DFT results

| crystal | symmetry | functional | result |
|---|---|---|---|
| Ca3 Mg2 Ni13 | R-3m, rhombohedral | r²SCAN | C11 203 GPa; C12 83.6 GPa; C13 75.3 GPa; C33 212 GPa; C44 59.0 GPa; C14 -11.6 GPa |
| PdGeSe4 | P2/m | r²SCAN+rVV10 | C11 142 GPa; C12 38.2 GPa; C13 15.2 GPa; C22 127 GPa; C23 15.5 GPa; C33 25.7 GPa |
| Sr2Pd4InGe3 | P-4m2 | r²SCAN | C11 130 GPa; C12 50.3 GPa; C13 81.9 GPa; C33 121 GPa; C44 36.1 GPa; C66 22.5 GPa |
| Pd2 Pt1 Sn1 | P4/mmm, tetragonal | r²SCAN | C11 250 GPa; C12 166 GPa; C13 144 GPa; C33 254 GPa; C44 79.6 GPa; C66 81.8 GPa |
| Bi1 Ca2 Mg1 Sb1 | Cmc2<sub>1</sub>, orthorhombic | r²SCAN+rVV10 | C11 92.2 GPa; C12 31.5 GPa; C13 24.9 GPa; C22 70.4 GPa; C23 19.2 GPa; C33 41.0 GPa |
| Ag1 C3 N5 O5 | P2<sub>1</sub>/c, monoclinic | r²SCAN | C46 4.4 GPa |
| Ba1 Fe2 Nb4 O14 | P-1, triclinic | r²SCAN+U | C11 125 GPa; C12 45.0 GPa; C13 33.2 GPa; C22 94.3 GPa; C23 20.3 GPa; C33 57.1 GPa |
| Nb6 Ta2 Zr1 | C2/m, monoclinic | r²SCAN | C44 43.9 GPa; C55 48.3 GPa; C66 38.4 GPa; C15 -6.0 GPa; C25 15.9 GPa; C35 -2.5 GPa |